Computed values

Calculations on the gas-phase ion-pair formation e⁻ + TeO2 → TeO⁺ + O⁻ + e⁻ with ωB97M-V//ωB97X-D3(BJ) (remark: not checked against measurements) yield a thermodynamic threshold (T = 0 K) of 11.43 eV.